First-principles data

crystal  case  method  remark  segregation energy relative to a substitutional site in bulk CuAl2 (negative = favorable segregation) [eV]
Cl substituting for Cu at the (211) twin boundary in θ-CuAl2  substituting on the most compressed Cu site, one solute atom per 0.74 nm²  r²SCAN  not checked against measurements  0.02